Computed values

OH-terminated α-cristobalite SiO₂(101) bearing 4.9 single Si–OH groups per square nanometer, surface O atom (bonded to H and Si, and to Hf of the adsorbate; 0.1 Å above the adsorbate-free surface's top heavy atom; one of 2 alike) beside intact adsorbed HfF4, coverage 0.61 per nm² by PBEsol ΔSCF on r²SCAN+rVV10 geometries (remark: its lab check passed, but had no case like this) -> O 1s BE (vs. E_vac of the adsorbate-free surface, one-point calibration to experiment) 539.60 eV, O 1s CLS relative to the substrate component 1.66 eV